| formula | space group | method | result |
|---|---|---|---|
| orthorhombic F7 Mn1 Tl1 Zr1 | Cmcm | r²SCAN+U | stiffness coefficient c11 152 GPa; stiffness coefficient c12 45.3 GPa; stiffness coefficient c13 34.0 GPa; stiffness coefficient c22 95.1 GPa; stiffness coefficient c23 37.1 GPa; stiffness coefficient c33 163 GPa |
| triclinic As1 In3 Se6 | P1̄ | r²SCAN+rVV10 | stiffness coefficient c44 15.8 GPa; stiffness coefficient c55 15.1 GPa; stiffness coefficient c66 4.7 GPa; stiffness coefficient c14 0.0 GPa; stiffness coefficient c15 -0.4 GPa; stiffness coefficient c16 -2.6 GPa |
| hexagonal Au1 Pd1 Sb2 Sr2 | P6̄m2 | r²SCAN+rVV10 | stiffness coefficient c11 132 GPa; stiffness coefficient c12 75.3 GPa; stiffness coefficient c13 26.3 GPa; stiffness coefficient c33 70.9 GPa; stiffness coefficient c44 25.8 GPa |
| monoclinic Cr1 Ga1 S3 | C2/c | DFT (r2SCAN) | stiffness coefficient c44 54.2 GPa; stiffness coefficient c55 47.3 GPa; stiffness coefficient c66 41.1 GPa; stiffness coefficient c15 0.5 GPa; stiffness coefficient c25 9.1 GPa; stiffness coefficient c35 -10.0 GPa |
| orthorhombic ZnSe₂O₅ (zinc diselenite) | Pbcn | DFT (r2SCAN) | stiffness coefficient c11 114 GPa; stiffness coefficient c12 49.2 GPa; stiffness coefficient c13 52.0 GPa; stiffness coefficient c22 126 GPa; stiffness coefficient c23 54.4 GPa; stiffness coefficient c33 85.1 GPa |
| C5H15NO6P2 | P-1 | r²SCAN+rVV10 | stiffness coefficient c24 1.5 GPa; stiffness coefficient c25 -4.9 GPa; stiffness coefficient c26 0.3 GPa; stiffness coefficient c34 7.6 GPa; stiffness coefficient c35 -2.2 GPa; stiffness coefficient c36 0.6 GPa |
| monoclinic As4 Hf1 Sc2 Ti1 | P2/m | DFT (r2SCAN) | stiffness coefficient c46 26.1 GPa |
| V2Pd3Pt4 | C2/m | DFT (r2SCAN) | stiffness coefficient c46 6.1 GPa |
| SrLaAu2Ge2 | Imm2 | DFT (r2SCAN) | stiffness coefficient c11 141 GPa; stiffness coefficient c12 58.8 GPa; stiffness coefficient c13 62.2 GPa; stiffness coefficient c22 67.2 GPa; stiffness coefficient c23 52.8 GPa; stiffness coefficient c33 143 GPa |
| tetragonal Au1 Pd6 Rh1 | P4/mmm | DFT (r2SCAN) | stiffness coefficient c11 241 GPa; stiffness coefficient c12 158 GPa; stiffness coefficient c13 158 GPa; stiffness coefficient c33 238 GPa; stiffness coefficient c44 81.6 GPa; stiffness coefficient c66 81.5 GPa |
| rhombohedral Dy1 S2 Tl1 | R3̄m | r²SCAN+rVV10 | stiffness coefficient c11 98.4 GPa; stiffness coefficient c12 27.5 GPa; stiffness coefficient c13 34.2 GPa; stiffness coefficient c33 92.9 GPa; stiffness coefficient c44 31.1 GPa; stiffness coefficient c14 12.1 GPa |
| monoclinic Au6 Ba2 Sn1 Zn1 | C2/m | DFT (r2SCAN) | stiffness coefficient c44 33.4 GPa; stiffness coefficient c55 19.2 GPa; stiffness coefficient c66 26.2 GPa; stiffness coefficient c15 3.7 GPa; stiffness coefficient c25 -11.3 GPa; stiffness coefficient c35 4.6 GPa |